At the r2SCAN+rVV10 level, an orthorhombic BaTiO3(010)/cubic ZnS(100) junction shows a W_sep of 1.26 J/m^2, a shortest interfacial contact distance of 1.91 angstrom and an interface dipole barrier of -2.01 eV.

According to r2SCAN+rVV10, a cubic TaN(100)/tetragonal BaS3(001) junction (remark: this method failed a lab check: work of separation) has a W_sep of 2.01 J/m^2.

According to r2SCAN+rVV10, a fluorite-type NiSi2(111)/hexagonal Hf(0001) junction has a W_sep of 3.81 J/m^2, a shortest interfacial contact distance of 2.55 angstrom and a Φ(NiSi2) − Φ(Hf) of -0.16 eV.

At the r2SCAN+rVV10 level, Fm-3m Rh(111) on R3m MoS2(0001) (remark: this method failed a lab check: work of separation) shows a W_sep of 1.61 J/m^2.

At the r2SCAN+rVV10 level, a cubic BAs(110)/ferroelectric orthorhombic HfO2(100) junction shows a W_sep of 1.13 J/m^2, a shortest interfacial contact distance of 1.44 angstrom and an interface dipole barrier of 0.92 eV.

At the r2SCAN+rVV10 level, a monoclinic MgV2O6(001)/tetragonal PdS(110) junction shows a W_sep of 0.29 J/m^2, a shortest interfacial contact distance of 3.00 angstrom and an interface dipole barrier of 0.27 eV.

According to r2SCAN+rVV10, a β-Mo2N(001)/hexagonal PtSb(10-10) junction has a W_sep of 1.76 J/m^2, a shortest interfacial contact distance of 2.64 angstrom and a Φ(Mo2N) − Φ(PtSb) of -0.78 eV.

At the r2SCAN+rVV10 level, Os(0001) on RuO2(101) shows a W_sep of 2.97 J/m^2, a W_adh (upper limit 2 × metal surface energy) of 2.97 J/m^2, a contact angle of 101 ° and an interfacial distance of 1.68 angstrom.

At the r2SCAN+rVV10 level, Cmcm CaAg(001) on P-6m2 GaSe(0001) (remark: this method failed a lab check: work of separation) shows a W_sep of 0.54 J/m^2.

At the r2SCAN+rVV10 level, Fm-3m Co2FeAl(111) on P63/mmc Ti2AlN(0001) shows a W_sep of 4.74 J/m^2, a shortest interfacial contact distance of 2.10 angstrom and a Φ(Co2FeAl) − Φ(Ti2AlN) of -0.89 eV.

At the r2SCAN+rVV10 level, NiAl(110) on quartz-structured GeO2(0001) (remark: this method failed its lab check) shows a W_sep of 0.30 J/m^2, a W_adh (upper limit 2 × metal surface energy) of 0.30 J/m^2 and a contact angle of 148 °.

According to r2SCAN+rVV10, P-3m1 AgScSe2(0001) on F-43m BAs(111)B has a W_sep of 1.02 J/m^2, a shortest interfacial contact distance of 1.95 angstrom and an interface dipole barrier of -1.36 eV.

At the r2SCAN+rVV10 level, a hexagonal LaSeF(0001)/PuBr3-type DyCl3(010) junction shows a W_sep of 0.15 J/m^2, a shortest interfacial contact distance of 2.95 angstrom and an interface dipole barrier of 0.20 eV.

At the r2SCAN+rVV10 level, Pnma PtSi(100) on Fm-3m Co(110) shows a W_sep of 4.05 J/m^2, a shortest interfacial contact distance of 2.21 angstrom and a Φ(PtSi) − Φ(Co) of 0.55 eV.

At the r2SCAN+rVV10 level, a cubic ScPtSb(100)/orthorhombic PbCl2(100) junction shows a W_sep of 1.05 J/m^2, a shortest interfacial contact distance of 2.50 angstrom and an interface dipole barrier of -0.87 eV.

According to r2SCAN+rVV10, a trigonal PtSe2(0001)/cubic SrTiO3(100) junction (remark: this method failed a lab check: work of separation) has a W_sep of 0.44 J/m^2.